I12SiZr6 [R-3]; r²SCAN+rVV10; volume per atom 33 Å^3/atom
calcium imide (CaNH) [Pnma]; HSE; computed minimum direct band gap 3.24 eV
CuLu2NaS4 [C2/m]; HSE; computed band gap E_g 0.8 eV
F12Fe5 [C2/m]; GGA-PBE; site magnetic moment (max.) 3.55 μB; spontaneous magnetization 0.00 T; min(E_non-FM) − E_FM -35 meV per magnetic atom
AgMoNaO4 [Imma]; r²SCAN; net magnetic moment μ 0.0 μB per atom
FeS2Tl [I-42d]; r²SCAN; formation energy per atom -0.5 eV/atom
BiBr3Xe [Fd-3m]; r²SCAN+rVV10; D_calc 4.41 g cm⁻³; decomposition energy (negative if stable) 94 meV atom⁻¹; atomization energy per atom 1.99 eV/atom
cubic dysprosium dihydride; GGA-PBE (remark: 4f moments left out); net magnetic moment μ 0.0 μB per atom
hafnium tetrafluoride (HfF4) [I4/mmm]; GGA-PBE; computed band gap E_g 5.2 eV
Hf3Ru2Si3 [Cmcm]; GGA-PBE; formation energy per atom -0.8 eV/atom
rubidium hexafluorozirconate (Rb2ZrF6) [P-3m1]; HSE; net magnetic moment μ 0.0 μB per atom
CuF6Fe [R-3], start: HSE06; spin-polarised G0W0@HSE06; separation between the conduction band edge and the lowest unoccupied d level in G₀W₀ starting from HSE06 0.00 eV